Simulation summary

With PET-OMAD-S (machine-learned potential), we obtain for intermetallic Ag6InSn (P-6m2, #187) an isotropic shear modulus μ (Hill approximation) of 28.79 GPa, a polycrystalline Young's modulus (Hill) of 78.20 GPa, a stiffness matrix element C11 of 126.5 GPa, a stiffness matrix element C12 of 74.62 GPa, a stiffness matrix element C13 of 71.22 GPa and a stiffness matrix element C33 of 138.6 GPa.

Calculations on the palladium germanide Pd3Ge4 (C2/m, #12) with r2SCAN meta-GGA yield an E_f of -0.26 eV atom⁻¹.